Calculated properties

compound & space group & case & method & remark & result \\
\hline
AsTa & I4₁md, tetragonal & freestanding 0.59-nm-thick (001)-oriented thin film, 4 atomic layers, unlike faces with the top one Ta-terminated & RPBE on rescaled r²SCAN geometries & this method missed its lab check on elements' work functions & work function (mean of the top and bottom faces) 4.24 eV \\
CH₃CH₂OH* → CH₂CH₂OH* + H* on Ru(0001) & - & - & r²SCAN+rVV10//rev-vdW-DF2 & the same calculation in rev-vdW-DF2 missed its lab check & activation barrier from the adsorbed reactant 0.56 eV; energy of the transition state relative to the gas-phase reactant -0.45 eV \\
non-polar orthorhombic (Pbcn) HfO2 with Sc on 12.5% of the cation sites and Nb on 12.5% of the cation sites & - & stress-free, one quasi-random Hf24Sc4Nb4O64 cell & r2SCAN meta-GGA & not checked against measurements & shortest edge of the pseudocubic cell 4.879 Å; middle edge of the pseudocubic cell 5.201 Å; longest edge of the pseudocubic cell 5.730 Å \\
a-InGaO (In:Ga = 1:5) & - & O atom (bonded to 3 Ga at 1.85 to 2.02 Å), defect-free, quenched sample 2 & r2SCAN meta-GGA & such values missed their lab check; a learned potential made the glass & quadrupole coupling C_Q of ¹⁷O 5.66 MHz; field-gradient asymmetry η 0.29 \\
a-Al₂O₃ (7.2 OH/nm²) & - & reaction BCl3 → BCl2* + Cl*, 1.11 nm² cell, gas at 10 Pa & transition-state theory on r²SCAN+rVV10 & this method missed its lab check on sticking probabilities; includes a surface proton's move; one patch of a glass that a learned potential made; other bonds change too; the slab has a lower form & log10 of the prefactor of the reaction from the adsorbed state in s⁻¹ (250 °C) 12.7; log10 of the rate constant of the reaction from the adsorbed state in s⁻¹ (250 °C) 8.9 \\
W(CH₃)₂ on Si-terminated tetragonal WSi₂(112) & - & - & rev-vdW-DF2 & some starts fell apart, so it may be short-lived & shortest bond from adsorbate W to surface Si 2.46 Å; shortest bond from adsorbate W to surface W 3.14 Å; shortest bond from adsorbate C to surface Si 1.92 Å; W-C bond length within the adsorbate 2.65 Å; longest C-H bond length within the adsorbate 1.15 Å; longest W-H bond length within the adsorbate 2.16 Å \\
2H-Se₂W & - & Hᵢ–Hᵢ center, 2H polytype, at the measured lattice, charge 0, Ci but nearly C2h symmetry, local vibrational mode: the 5th highest of 5, a hindered rotation of H2, far from harmonic & r2SCAN meta-GGA & - & harmonic wavenumber 416 cm-1 \\
amorphous HfO2 between TiN(001) electrodes with 5.2 more O per nm² & - & Hf atom (bonded to 7 O at 2.06 to 2.34 Å and 1 N at 2.75 Å; bonded to the added N; 3.4 Å into the amorphous HfO2 from the electrode's outer plane) at N on O's site (2.1 Å into the amorphous HfO2 from the electrode's outer plane) in a stack & LAK ΔSCF on r²SCAN geometries & atoms' shifts narrowly missed their lab check; one small model of the interface; the stack has a lower, rebuilt form; the oxide's binding energies are probably too high & difference of the Hf 4f binding energy from that of gaseous HfF4 (the solid's counted from the Fermi level, and the gas's from the vacuum level) -8.11 eV \\
the gas-phase dissociative ionization e⁻ + AlH2(SiMe3) → AlH(SiMe3) + H⁺ + 2 e⁻ & - & - & B2GP-PLYP-D3(BJ)//ωB97X-D3(BJ) & not checked against measurements & thermochemical threshold energy at 0 K 16.96 eV \\
Si & Fd3̄m, cubic & Fe_Si at a Lomer edge dislocation, Burgers vector 1/2⟨110⟩, line along ⟨110⟩, glide plane (001), core structure: 5/7 ring, one defect per 15.4 Å of line & r2SCAN meta-GGA & this method missed its lab check; the crystal between the cell's cores is strongly sheared & binding energy to the dislocation (positive if they attract, charge -1) 0.86 eV; binding energy to the dislocation (positive if they attract, charge 0) 0.92 eV \\
oxygen interstitial (O_i) in a-In-Ga-Zn-O with In:Ga:Zn = 2:1:3 & - & at a site where it rests at charge 0 as a peroxide ion, with O bonded to Zn at 1.99 Å, Zn at 2.01 Å, Zn at 2.41 Å, and O bonded to Zn at 2.05 Å, Zn at 2.18 Å, In at 2.27 Å & r2SCAN meta-GGA & a learned potential made the glass; not checked against measurements, and a related check on crystals missed; one site in one model; includes a lasting rearrangement of the glass & transition level above valence band (0/-2) 0.62 eV \\
wurtzite-structure GaN & - & (0001) film at +1% biaxial strain & r²SCAN+rVV10 & not checked against measurements & lattice constant a 3.209 Å; lattice constant c 5.149 Å \\
an adlayer of atomic Mo on Si-terminated Mo3Si(110) & - & 1.35 nm² cell & RPBE//rev-vdW-DF2 & not checked against measurements; at best metastable in rev-vdW-DF2 & mean formation energy per adsorbate (18.5 per nm², against Mo(s)) 0.43 eV \\
gas-phase reaction Sn(dmap)2 + H2O → Sn(OH)(dmap) + Hdmap & - & dmap: 1-dimethylamino-2-propoxo & PBE0-D3(BJ) & - & magnitude of the transition state's imaginary frequency 224 cm-1; O-H distance in the transition state (breaking bond) 1.314 Å; Sn-O distance in the transition state (breaking bond) 2.487 Å; O-H distance in the transition state (forming bond) 1.092 Å; Sn-O distance in the transition state (forming bond) 2.380 Å \\
gas-phase dissociation Mo(iPrCp)2H2⁺ → Mo(iPrCp)H2 + iPrCp⁺ (rearranged) & - & - & ωB97M-V//ωB97X-D3(BJ) & not checked against measurements & dissociation energy at 0 K 6.08 eV \\
a-GaZnO (Ga:Zn = 5:1) & - & Ga atom (bonded to 3 O and 1 H; to 4 O without the defect; 1.67 Å from the defect) at an O vacancy holding one H (charge +1; as H on metal; the missing O was bonded to 3 Ga; nearest metals Ga at 1.7 Å, Ga at 1.8 Å, Ga at 2.2 Å, Ga at 3.5 Å and Ga at 3.5 Å) & r2SCAN meta-GGA & not checked against measurements; a learned potential made the glass; without the cell's charged background, about 0.2 eV higher per unit of positive charge; with the core hole its sign may differ & initial-state Ga 1s binding-energy shift (relative to its element's mean in the defect-free film) 0.52 eV; initial-state Ga 1s binding-energy shift (relative to the same atom without the defect) 0.34 eV \\
amorphous In-Ga-Zn-O (In:Ga:Zn = 4:2:3) & - & O atom (bonded to 1 In and 2 Zn; 3.91 Å from the defect) at an O vacancy (charge +2; the missing O was bonded to 2 In and 2 Zn; nearest metals Zn at 2.3 Å, In at 2.5 Å, Zn at 2.6 Å, In at 3.1 Å and In at 3.3 Å) & HSE06 on r²SCAN geometries & such values missed their lab check; a learned potential made the glass & quadrupole coupling C_Q of ¹⁷O 5.19 MHz \\
Ba-substituted polar orthorhombic Hf₀.₅Zr₀.₅O₂ with Ba on 3.12% of cation sites and 1.56% of the O sites vacant to compensate it & - & (001) film at +1% biaxial strain, one quasi-random Zr16Hf15BaO63 cell, single domain, axis 1 the long one and 3 along the polarization as counted from fluorite & r2SCAN meta-GGA & not checked against measurements & piezoelectric constant e33 -1.71 C/m²; piezoelectric constant e31 -2.63 C/m²; piezoelectric constant e32 -1.98 C/m²; piezoelectric constant e15 -0.50 C/m²; piezoelectric constant e24 0.49 C/m² \\
the reaction SiH4* + Cl* → SiH3* + HCl* on Si-terminated tetragonal MoSi2(112) & - & - & harmonic transition-state theory on rev-vdW-DF2 & this method missed its lab check on barriers & log10 of the forward rate constant in s⁻¹ (200 °C, per site at unit coverages) -3.2; log10 of the forward rate constant in s⁻¹ (300 °C, per site at unit coverages) -0.7; log10 of the forward rate constant in s⁻¹ (400 °C, per site at unit coverages) 1.1; log10 of the backward rate constant in s⁻¹ (300 °C, per site at unit coverages) 5.2 \\
low quartz (O₂Si) & - & Zn_Si, in its lowest form at each charge & HSE06 hybrid DFT & not checked against measurements & relaxation volume (charge -2, Fermi level at the valence band top) 12.3 Å³; relaxation volume (charge -2, Fermi level at the conduction band bottom) -21.4 Å³; slope of the formation energy with tensile biaxial strain in the (001) plane (charge -2, Fermi level at the valence band top) -63 meV/%; slope of the formation energy with tensile strain under uniaxial stress along [100] (charge -2, Fermi level at the valence band top, minimum over orientations) -43 meV/%; slope of the formation energy with tensile strain under uniaxial stress along [100] (charge -2, Fermi level at the valence band top, maximum over orientations) -4 meV/% \\
bond-breaking step H₂O* → OH* + H* on chlorine-precovered rhodium (111), 7.0 Cl nm⁻² & - & 1.01 nm² cell & harmonic transition-state theory on optB88-vdW//rev-vdW-DF2 & the same calculation in rev-vdW-DF2 missed its lab check on clean surfaces' barriers & log10 of the forward rate constant in s⁻¹ (200 °C) -1.4; log10 of the forward rate constant in s⁻¹ (300 °C) 1.2; log10 of the forward rate constant in s⁻¹ (400 °C) 3.0; log10 of the backward rate constant in s⁻¹ (300 °C, per site at unit coverages) 9.4; log10 of the reaction probability per collision from the gas (300 °C, if the layer doesn't block it) -10.0 \\
the reaction CCHCHC* → 2 CHC* on N/Ti-terminated TiN(100) & - & - & rev-vdW-DF2 & not checked against measurements & reaction energy (each species adsorbed separately) 1.18 eV \\
amorphous In-Ga-Zn-O (In:Ga:Zn = 3:1:2) & - & 36 In atoms, defect-free, quenched sample 3 & LAK on r²SCAN geometries & such values missed their lab check, which had only other elements; a learned potential made the glass & mean size of the quadrupole coupling C_Q of ¹¹⁵In (over all) 195 MHz; mean size of the quadrupole coupling C_Q of ¹¹⁵In (over the 17 bonded to 5 O) 207 MHz; mean size of the quadrupole coupling C_Q of ¹¹⁵In (over the 18 bonded to 6 O) 187 MHz \\
clean anatase-TiO₂(101) slab & - & surface O atom (bonded to Ti, and to Mo of the adsorbate; 1.1 Å above the adsorbate-free surface's top heavy atom) beside the adsorbed product of the step MoO2Cl* → MoO2* + Cl* (earlier: MoO2Cl2 dissociates at its bond to Cl), coverage 0.86 per nm² & PBEsol ΔSCF on r²SCAN+rVV10 geometries & its lab check passed, but had no case like this; the product may have lower forms & core-level O 1s binding energy (from the vacuum level of the adsorbate-free surface, calibrated to one measured line) 535.95 eV; core-level O 1s binding-energy shift (relative to the substrate's own line) 0.28 eV \\